Simulation summary

We ran HSE06 on a neutral F-site vacancy in RbLiSnF6 in No. 149 (cell size N_atoms = 27) and found that its theoretical width of the largest electronic gap close to E_F is 4.075 eV, its theoretical gap between the highest occupied and lowest unoccupied levels is 2.094 eV and its total magnetic moment per cell is 1 Bohr magnetons. When a Mn2AuC(11-20) slab in No. 166 (4.3 Å thick film) is calculated with PBEsol, the theoretical band-gap energy is 0.00 eV. We ran MACE-MPA-0 (machine-learned potential) on Co3CuAl3 in No. 8 and found that its volume is 12.7 Å³/atom. We ran r2SCAN on Bi substituting for Sn (site 1 of 2) in YRu4Sn6 in I-42m (1 in 18) and found that its density of states N(E) averaged over approximately E_F ± 0.4 eV is 0.500 states/eV per atom. We ran PBEsol on Ag4SnSe5 in No. 87 and found that its bulk modulus B is 76 GPa. When the (100) surface of Au2Pd3Sn2 in C2/m (9.0 Å film) is calculated with WC, the work function Φ is 4.71 eV. When the (100) surface of YTi2Co2 in I4/mmm (12.3 Å film) is calculated with HISS, the theoretical band-gap energy is 0.00 eV. We ran LAK on Si on the Al site (site 2 of 3) in ordered In0.5Al1.5NP in No. 156 (1/12 substitution) (remark: doubtful: it includes the strain energy of another functional's geometry) and found that its substitution energy E_sub is 2.76 eV. We ran r2SCAN+rVV10 on Pb on the Cu site in K2CuNbS4 in No. 70 (1/4 substitution) and found that its total magnetic moment per cell is 1 Bohr magnetons and its maximum spin magnetic moment on a single atom is 0.195 Bohr magnetons. We ran r2SCAN+rVV10 on a sheet of Bi2Sb4S4Te5 in Cm (1 layer) and found that its directionally averaged hole effective mass (harmonic mean) is 0.297 m_0. When FeCu4SeS3 in No. 8 is calculated with PBEsol, the magnetic moment per atom is 0.44 Bohr magnetons per atom. When Rh on the Co site (6-fold site) in YCo4Al in No. 187 (1/24 substitution) is calculated with r2SCAN+rVV10, the substitution energy E_sub is -0.43 eV. We ran r2SCAN+SOC on an YIrGa(001) slab in No. 62 (11.5 Å thick film) and found that its work function Φ is 2.97 eV. When Cd on the In site (site 1 of 3) in In3NAsSb in No. 44 (1/15 substitution) is calculated with optPBE-vdW (remark: doubtful: it includes the strain energy of another functional's geometry), the substitution energy E_sub is -0.26 eV. We ran mBEEF on Zn2PCl in I-42d and found that its E_f is -0.61 eV per atom. When Ti2NbCo3 in No. 74 is calculated with PBEsol, the density of states N(E) averaged over approximately E_F ± 0.4 eV is 0.840 states/eV per atom, the isotropic shear modulus μ (Hill approximation) is 76.11 GPa, the Hill-averaged Young's modulus is 203.4 GPa, the ν (Hill average) is 0.336, the polycrystalline P-wave velocity is 6.264 km s⁻¹ and the aggregate shear-wave velocity V_S is 3.110 km s⁻¹. When WIrRh3Ni3 in No. 115 is calculated with HSE06, the magnetic moment per atom is 0.60 Bohr magnetons per atom. When a neutral Sn-site vacancy (13-fold site) in Ca2Au3Sn2 in No. 12 (cell size N_atoms = 42) is calculated with r2SCAN, the density of states N(E) averaged over approximately E_F ± 0.4 eV is 0.306 states/eV per atom. When CuInSbS4 in No. 74 is calculated with HSE06, the density of states N(E) averaged over approximately E_F ± 0.4 eV is 0.242 states/eV per atom. When a neutral Si-on-Cu antisite in TbCuSi in No. 194 (cell size N_atoms = 24) is calculated with PBEsol, the average outward relaxation of the first-neighbor shell around the defect is 0.031 Å and the maximum host-atom displacement is 0.031 Å. We ran HISS on a NiBi2(110) slab in No. 205 (9.2 Å thick film) and found that its density of states N(E) averaged over approximately E_F ± 0.2 eV is 0.387 states/eV per atom. When P on the Te site (4-fold site) in Sc3Te4 in No. 2 (1/20 substitution) is calculated with HSE06, the density of states N(E) averaged over approximately E_F ± 0.4 eV is 0.348 states/eV per atom. When a PoGa2Se4(101) slab in No. 87 (9.7 Å thick film) is calculated with TASK, the theoretical minimum vertical band gap is 2.135 eV. When a Ga4NP2As(010) slab in No. 8 (7.4 Å thick film) is calculated with LDA, the EA is 4.23 eV.